According to r2SCAN-D4//ωB97X-D3(BJ), gaseous AlH(NH2)2 (name: diamidohydridoaluminium) (remark: not checked against measurements) has an adiabatic ionization energy of 8.83 eV. According to rev-vdW-DF2, cyclo[CH(SiCl3)CHCHCHCH](ads) → Cp(ads) + SiCl3(ads) on the mixed Ru/Si-terminated (110) surface of CsCl-structured RuSi (remark: not checked against measurements) has a reaction energy (each species adsorbed separately) of -0.78 eV. At the r2SCAN on r2SCAN+rVV10 geometries level, an O atom (in C3H9O3Si; bonded to 2 O) of the adsorbed product of the step O-SiMe3* + O3 → O-SiMe2(CH2-OOOH)* (earlier: SiMe3(NMe2) binds at O-H and loses NMe2 as HNMe2) on (101) surface of α-cristobalite SiO2 with a single-silanol density of 4.9 nm⁻² (coverage = 0.61/nm2) (remark: the product may have lower forms; less sure, as electrons probably drifted into a level that the hole pulls down) shows a Bader charge of O (with the core hole, counting its charge) of 0.03 e and an adsorbate's gain of Bader electrons with the core hole (which overstates the charge transfer) of 0.09. At the LDA + Kubo-Greenwood on PBEsol geometries level, randomly located aluminum vacancy defects (V_Al) in Al5W [P6322] (c = 6.2/100 per lattice site, or 8% relative to Al sites only, static ions, directional average) (remark: not checked against measurements; many defects may have changed form on relaxing) shows a residual resistivity of 139 μΩ cm and a residual resistivity per defect concentration of 22 μΩ cm per % of sites. According to DFT-HSE06, a pair made of a Mg-for-Hf substitution and H in an interstitial position (Mg_{Hf}–H_{i}) in baddeleyite-type hafnia (lowest-energy structure taken separately for each charge) (remark: not checked against measurements) has a change in formation energy at a hydrostatic volume change of -1.5% (charge -1, Fermi level at the valence band top) of 28 meV, a change in formation energy at a hydrostatic volume change of +1.5% (charge -1, Fermi level at the valence band top) of -19 meV, a change in formation energy at -2% biaxial strain in the (001) plane (charge -1, Fermi level at the valence band top) of 82 meV, a change in formation energy at +2% biaxial strain in the (001) plane (charge -1, Fermi level at the valence band top) of -84 meV, a change in formation energy at -1% strain under uniaxial stress along [100] (charge -1, Fermi level at the valence band top) of 63 meV and a change in formation energy at +1% strain under uniaxial stress along [100] (charge -1, Fermi level at the valence band top) of -64 meV. At the DFT-r2SCAN level, an O atom (bonded to 2 In, 1 Ga and 1 Zn; 3.98 Å from the defect) at interstitial H (charge -1; as a hydroxyl; nearest metals Zn at 2.3 Å, Zn at 2.6 Å, Zn at 2.6 Å, In at 2.7 Å and Ga at 3.0 Å) in amorphous In-Ga-Zn oxide (In:Ga:Zn = 5:1:3) (remark: not checked against measurements; a learned potential made the glass; it may ionize in a larger cell; metals trap two of the electrons, and in HSE06 such forms are almost never as stable as charge +1; without the cell's charged background, about 0.2 eV higher per unit of positive charge; with the core hole its sign may differ) shows an initial-state O 1s binding-energy shift (relative to its element's mean in the defect-free film) of 0.81 eV and an initial-state O 1s binding-energy shift (relative to the same atom without the defect) of 0.35 eV. According to scalar-relativistic r2SCAN, the isolated neutral Ga–I diatomic system (energetically most favorable electronic state identified) has a highest occupied orbital energy (2.2 Å apart) of -5.85 eV. At the harmonic transition-state theory on RPBE//rev-vdW-DF2 level, the dissociation step *Al(CH3)3 → *Al(CH3)2 + *CH3 on the (110) facet of RhAl terminated by both Al and Rh shows a log10 of the forward rate constant in s⁻¹ (200 °C) of 12.9, a log10 of the forward rate constant in s⁻¹ (300 °C) of 12.9, a log10 of the forward rate constant in s⁻¹ (400 °C) of 12.9, a log10 of the backward rate constant in s⁻¹ (300 °C, per site at unit coverages) of 12.5 and a log10 of the reaction probability per collision from the gas (300 °C) of -1.8. At the scalar-relativistic Hartree-Fock level, the isolated neutral I–Cs diatomic system (lowest-energy electronic solution found, head-on encounter, energy as ECM) (remark: not checked against measurements) shows a distance of closest approach (at 1000 eV) of 0.758 Å and a distance of closest approach (at 3000 eV) of 0.540 Å. At the DD-r2SCAN level, a pair made of substitutional Zn and Fe in an interstitial position (Zn_{Si}–Fe_{i}) in diamond cubic silicon (spin state with total moment 4 μB for defect charge 0 and 3 μB for defect charge -1) shows a mass-weighted displacement ΔQ between the charge states (0/-1) of 1.40 amu^½ Å and a largest displacement of an atom between the charge states (0/-1) of 0.15 Å. According to RPBE//rev-vdW-DF2, dissociation of adsorbed CH3CHCH2 into CH3CHCH* and H* on Si-terminated t-MoSi2(112) (tetragonal) (remark: the surface itself rearranges) has an activation barrier from the adsorbed reactant of 1.33 eV and an energy of the transition state relative to the gas-phase reactant of 0.83 eV. According to PBE0-D3(BJ) on r2SCAN+rVV10 geometries, the reaction Si-H + NH3 → Si-NH2 + H2 of one molecule with one Si-H bond in amorphous hydrogenated silicon carbonitride (a-SiCN:H) containing 39 at.% hydrogen (Si36N22C28H54 model) (at one 1.49 Å bond picked for a low product, with the attacked Si bonded to 1 H, 2 N and 1 C, and the leaving H to 1 Si) (remark: the glass is a bond-switching model) has a calculated gap of the cell at Γ (before the molecule comes) of 5.67 eV, a calculated gap of the cell at Γ (with the molecule beside it, before it reacts) of 5.68 eV, a calculated gap of the cell at Γ (at the transition state) of 5.32 eV and a calculated gap of the cell at Γ (in the product) of 5.66 eV. At the DFT-r2SCAN level, an In atom (bonded to 5 O; 2.26 Å from the defect) at an O vacancy (charge +2; the missing O was bonded to 4 In; nearest metals In at 2.1 Å, In at 2.3 Å, In at 2.6 Å, In at 2.7 Å and Zn at 3.0 Å) in amorphous In-Zn-O with In:Zn = 1:1 (remark: not checked against measurements; a learned potential made the glass; includes a lasting rearrangement of the glass; without the cell's charged background, about 0.2 eV higher per unit of positive charge; with the core hole its sign may differ) shows an initial-state In 1s binding-energy shift (relative to its element's mean in the defect-free film) of -0.02 eV and an initial-state In 1s binding-energy shift (relative to the same atom without the defect) of -0.28 eV. According to r2SCAN+rVV10, ClF3 adsorbed on fluorinated rutile TiO2(110), with 5.2 terminal F and 5.2 bridging F per nm² (coverage 0.87 per nm², intact) (remark: the surface is metastable, as it has a lower form) has a deformation energy of the surface of 0.02 eV, a deformation energy of the adsorbate of 0.01 eV, an interaction energy of the deformed adsorbate and surface of -0.35 eV, a nonlocal dispersion term of the adsorption energy of -0.15 eV, a zero-point energy change on adsorption of 0.02 eV and a highest harmonic wavenumber of the adsorbate of 745 cm-1. According to rev-vdW-DF2, TaH3Cp adsorbed on Si-terminated TaSi2(10-12) (remark: this method missed its lab check; the surface itself rearranges) has a formation energy (against Ta(s), CH4(g) and H2(g)) of 3.20 eV. At the r2SCAN+rVV10 level, K adatom on free-standing single-layer 1H-MoS2 with a 21.8° tilt boundary of 5- and 7-fold rings containing S-S bonds (at the top of the penetration barrier) (remark: the spin state depends on the k-mesh) shows a Hirshfeld moment of K of 0.03 μB and a net spin moment of 5 μB. According to r2SCAN+rVV10//rev-vdW-DF2, Pt6Si5 [P21/m] (remark: not checked against measurements) has a harmonic free energy of formation at 200 °C of -0.710 eV/atom, a harmonic free energy of formation at 300 °C of -0.711 eV/atom and a harmonic free energy of formation at 400 °C of -0.712 eV/atom. At the DFT-PBEsol level, the band of the O-H stretch of OH bonded to Hf and Zr (one mode per cell) at the reacting site after the step O-H* + HfCl4 → O-HfCl3* + HCl on hydroxylated (-111)-oriented monoclinic ZrO2 surface with 4.5 × 10¹⁴ bridging OH/cm² (1.3 nm² supercell) (remark: not checked against measurements; the product may have lower forms) shows an infrared intensity (per cell, field normal to the surface) of 1.1 km/mol. According to DFT-HSE06, the O adatom on freestanding monolayer 2H-MoS2 under 4% biaxial tensile strain (remark: not checked against measurements) has a binding energy of the free neutral atom to the sheet (positive if bound) of 3.15 eV. At the DFT-r2SCAN level, interstitial Zn in wurtzite AlN [P63mc] (neutral) shows a distance from Zn to N (the nearest N) of 1.92 Å, a stretching force constant between Zn and N (the nearest N) of 11.1 eV/Å², a distance from Zn to N (the 2nd to 3rd nearest N) of 2.19 Å, a stretching force constant between Zn and N (the 2nd to 3rd nearest N) of 2.1 eV/Å², a distance from Zn to Al (the nearest Al) of 2.22 Å and a stretching force constant between Zn and Al (the nearest Al) of 12.0 eV/Å². According to PBE0-D3(BJ)/SMD//B3LYP-D4 with 12 explicit outer waters, the formation of [VOF5]³⁻ and H2O from [VOF4(H2O)]²⁻ and F⁻ in aqueous solution (remark: the same calculation in ωB97M-V/SMD missed its lab check; the method's mean absolute error on like measurements is 2.2 log units) has a log10 of the binding constant at 25 °C of -4.8. At the ωB97M-V//ωB97X-D3(BJ) level, gaseous Ir(NH2) (name: amidoiridium) (remark: the singlet is spin-contaminated, so the true gap is probably about twice this) shows an electronic energy of the singlet relative to the triplet of 0.29 eV. At the r2SCAN on r2SCAN+rVV10 geometries level, a Mg atom (in HMgO; bonded to O, and to 3 O of the surface) of the adsorbed product of the step O-Mg(C5H5)* + H2O → O-Mg(OH)* + CpH (earlier: MgCp2 binds at O-H and loses Cp as CpH) on hydroxylated MgO(111), with 13.1 bridging OH per nm² (coverage 1.09 per nm²) (remark: the product may have lower forms) shows a Bader charge of Mg (ground state) of 1.65 e, a Bader charge of Mg (with the core hole, counting its charge) of 2.26 e and an adsorbate's gain of Bader electrons with the core hole (which overstates the charge transfer) of 0.27. According to r2SCAN + transition-state theory with a kT/h prefactor, Ge DB with Ge_2O backbonding near the GeO2/Ge(001) interface (0.9 Å into the Ge from interface 1, total charge 0, reaction: Ge-H → H in one of that atom's back bonds) (remark: one path at one site in one model; not checked against measurements) has a log10 of the zero-point-corrected forward rate per second (at 125 °C) of -2.8, a log10 of the zero-point-corrected forward rate per second (at 400 °C) of 3.9, a log10 of the zero-point-corrected reverse rate per second (at 125 °C) of 6.0 and a log10 of the zero-point-corrected reverse rate per second (at 400 °C) of 9.0.